Simulation summary

At the ωB97X-D3(BJ) level, the gas-phase insertion ScBr3 + SiCl2 → Sc(SiBrCl2)Br2 (remark: the bond is only partly broken in the product) shows a q(Sc) (Hirshfeld, product) of 0.40 e and a q(Si) (Hirshfeld, product) of 0.20 e.